Ca₂Zn₅Si [Cmcm, #63] by r²SCAN => E_f -0.3 eV per atom
Ca₂ScO₃ [Immm, #71], interstitial Fe atom by r²SCAN (remark: with the framework broken) => E_b of one added Fe atom -5.21 eV
Mg₈Tl [I4/mmm, #139] by r²SCAN => E_f 0.0 eV per atom
NaAg₅ [P6/mmm, #191], (11-21) facet by r²SCAN => surface formation energy 0.8 J/m2
Ba₃BiAs₄ [Immm, #71] by r²SCAN+rVV10 => density ρ 5.73 g/cm3, energy relative to competing phases 44 meV atom⁻¹, E_coh per atom 3.69 eV per atom, density of states at the Fermi level 0.36 per eV per atom
BiB₁₅Se₁₆ [Cm, #8] by r²SCAN => r2SCAN high-frequency relative permittivity 7.93
Sc₂Cu₁₇ [R-3m, #166] by r²SCAN => density ρ 7.94 g/cm3, energy relative to competing phases 39 meV atom⁻¹, E_coh per atom 3.97 eV per atom, density of states at the Fermi level 0.47 per eV per atom
ScRhIn [P-62m] by r²SCAN+rVV10 => mean specific surface energy of the Wulff polyhedron 1.54 J/m2, flatness of the Wulff construction 1.17, elongation of the Wulff shape 1, sphericity of the Wulff shape 0.96, energy of formation of a 5 nm nanocrystal -0.541 eV per atom
CaZn₄O₅ [P3m1, #156] by r²SCAN, without spin-orbit coupling, over all directions => average electron effective mass 0.36 m_0
CsSb2O4(PO4) [C2/m], neutral Sb vacancy, Sb-rich by r²SCAN+rVV10 => E_form 10.3 eV
Ta₉VO₂₅ [I-4, #82] by an optimally tuned hybrid with spin-orbit coupling => calculated bandgap energy 4.6 eV
PrAgAsP [Pnma, #62] by r²SCAN+rVV10 => bulk elastic modulus 88 GPa
Ta₄Fe₄Si₇ [I4/mmm, #139] by r²SCAN+rVV10 => E_f -0.5 eV per atom
NiCu₁₅ [P-6m2, #187], interstitial Cu by r²SCAN => E_b of one added Cu atom -3.41 eV, excess volume of the cell with one added Cu atom over the pristine cell 22.0 Å³, M_tot(host cell + one Cu atom) − M_tot(host cell) 0.00 Bohr magnetons
Ag₃InF₆ [P2₁/c, #14] by r²SCAN => density ρ 6.20 g/cm3, energy relative to competing phases 13 meV atom⁻¹, E_coh per atom 3.45 eV per atom
orthorhombic YNiO₃ perovskite, (121) facet by r²SCAN => E_vac − E_F 5.9 eV